Computed values

formula	symmetry	method	result
Cr3Ni12Zn	P4/mmm	DFT-r2SCAN	average QTAIM charge of Cr 0.85 e; average QTAIM charge of Ni -0.24 e; average QTAIM charge of Zn 0.31 e
tinaksite (K2NaCa2TiSi7O19(OH))	-	DFT-r2SCAN	average QTAIM charge of K 0.90 e; average QTAIM charge of Na 0.89 e; average QTAIM charge of Ca 1.63 e; average QTAIM charge of Ti 2.39 e; average QTAIM charge of H 0.63 e; average QTAIM charge of Si 3.33 e
GaAlS3	Cmc2_1, orthorhombic	r2SCAN+rVV10	average QTAIM charge of Ga 1.32 e; average QTAIM charge of Al 2.36 e; average QTAIM charge of S -1.22 e
β-vanadium(V) oxide	-	r2SCAN+rVV10	average QTAIM charge of V 2.32 e; average QTAIM charge of O -0.93 e
Sc3Zr2Si3	P6_3/mcm, hexagonal	DFT-r2SCAN	average QTAIM charge of Sc 1.37 e; average QTAIM charge of Zr 1.19 e; average QTAIM charge of Si -2.07 e
V6MoRh5	P2/m, monoclinic	DFT-r2SCAN	average QTAIM charge of V 1.03 e; average QTAIM charge of Mo -0.28 e; average QTAIM charge of Rh -1.18 e
BaCaNiZn	R3m, rhombohedral	r2SCAN+rVV10	average QTAIM charge of Ba 0.85 e; average QTAIM charge of Ca 0.94 e; average QTAIM charge of Ni -1.15 e; average QTAIM charge of Zn -0.65 e
RbInAl2Br8	R-3, rhombohedral	r2SCAN+rVV10	average QTAIM charge of Rb 0.88 e; average QTAIM charge of In 0.78 e; average QTAIM charge of Al 2.36 e; average QTAIM charge of Br -0.80 e
Fe5NiPt6	Cmmm	DFT-r2SCAN	average QTAIM charge of Fe 0.83 e; average QTAIM charge of Ni 0.27 e; average QTAIM charge of Pt -0.73 e
BiInTeO6	P-31c	DFT-r2SCAN	average QTAIM charge of Bi 2.11 e; average QTAIM charge of In 2.00 e; average QTAIM charge of Te 3.40 e; average QTAIM charge of O -1.25 e
Li9V5Si2O16	P-1, triclinic	r2SCAN+U	average QTAIM charge of Li 0.90 e; average QTAIM charge of V 1.88 e; average QTAIM charge of Si 3.30 e; average QTAIM charge of O -1.51 e
Ca2FeAl2HSi4BO16	P-1	r2SCAN+U	average QTAIM charge of Ca 1.65 e; average QTAIM charge of Fe 1.50 e; average QTAIM charge of Al 2.60 e; average QTAIM charge of H 0.62 e; average QTAIM charge of Si 3.33 e; average QTAIM charge of B 2.44 e
Y7InSe5	Cmcm, orthorhombic	r2SCAN+rVV10	average QTAIM charge of Y 1.52 e; average QTAIM charge of In -2.28 e; average QTAIM charge of Se -1.67 e
PtCu6Au3	P2_1/m, monoclinic	DFT-r2SCAN	average QTAIM charge of Pt -0.49 e; average QTAIM charge of Cu 0.29 e; average QTAIM charge of Au -0.41 e
BaTiSiO5	C2/c	DFT-r2SCAN	average QTAIM charge of Ba 1.62 e; average QTAIM charge of Ti 2.38 e; average QTAIM charge of Si 3.30 e; average QTAIM charge of O -1.46 e
Sc3MnPd2	Pmmm, orthorhombic	DFT-r2SCAN	average QTAIM charge of Sc 1.49 e; average QTAIM charge of Mn -1.18 e; average QTAIM charge of Pd -1.65 e
Sr5As2OS	P4/mmm, tetragonal	r2SCAN+rVV10	average QTAIM charge of Sr 1.44 e; average QTAIM charge of As -2.06 e; average QTAIM charge of O -1.53 e; average QTAIM charge of S -1.58 e
Y2Al3Si4	Cmce, orthorhombic	DFT-r2SCAN	average QTAIM charge of Y 1.63 e; average QTAIM charge of Al 1.61 e; average QTAIM charge of Si -2.02 e
UH4C8O6	P-1, triclinic	r2SCAN+rVV10	average QTAIM charge of U 3.11 e; average QTAIM charge of H 0.10 e; average QTAIM charge of C 0.41 e; average QTAIM charge of O -1.13 e
TlPbInCl6	P312, trigonal	r2SCAN+rVV10	average QTAIM charge of Tl 0.79 e; average QTAIM charge of Pb 1.34 e; average QTAIM charge of In 1.75 e; average QTAIM charge of Cl -0.65 e
Mg6Ag5In	Immm	DFT-r2SCAN	average QTAIM charge of Mg 1.55 e; average QTAIM charge of Ag -1.59 e; average QTAIM charge of In -1.36 e
HoCr2Al20	Fd-3m, cubic	DFT-r2SCAN	average QTAIM charge of Ho 1.35 e; average QTAIM charge of Cr -1.62 e; average QTAIM charge of Al 0.09 e
Sr3Al4O9	P-1, triclinic	DFT-r2SCAN	average QTAIM charge of Sr 1.64 e; average QTAIM charge of Al 2.55 e; average QTAIM charge of O -1.68 e
BaPdAg2Ga4	R-3m, rhombohedral	DFT-r2SCAN	average QTAIM charge of Ba 1.23 e; average QTAIM charge of Pd -0.63 e; average QTAIM charge of Ag -0.45 e; average QTAIM charge of Ga 0.07 e